First-principles data

compound & symmetry & theory & result \\
\hline
ZrFeSr2O6 & No. 123 & r2SCAN+U & colour CIELAB (L*) 47; colour CIELAB (a*) 2; colour CIELAB (b*) -11; colour CIELAB (C*) 12 \\
Ca3Ni2Al2 & Pbcm & r2SCAN meta-GGA & mean Bader basin volume (Ca) 15.4 Å³; mean Bader basin volume (Ni) 28.5 Å³; mean Bader basin volume (Al) 24.8 Å³ \\
Ca3SeO10Te2 & No. 4 & r2SCAN shifted to the HSE06 gap & onset of direct absorption at 1 per μm 5.35 eV; computed onset above band gap 0.13 eV; onset of direct absorption at 10 per μm 5.62 eV; direct absorption at 589 nm 0.00 per μm; efficiency of an ideal solar cell 0.5 μm thick by direct absorption 0.0 % \\
ErCl3O12 & No. 176 & r2SCAN meta-GGA & distance to the next valence band 0.00 eV \\